First-principles data

| crystal | space group | method | ΔH_f [eV atom⁻¹] |
|---|---|---|---|
| Ca2Cu3Ga | Cm | PET-OMat-S (machine-learned potential) | -0.2 |
| tetragonal Y2ScCu3 | P4/mmm | HSE06 hybrid DFT | -0.2 |
| tetragonal LaAg4Si2 | I4/mmm | GGA-PBEsol | -0.1 |
| rhombohedral HfNiSi4 | R-3m | GGA-PBEsol | -0.4 |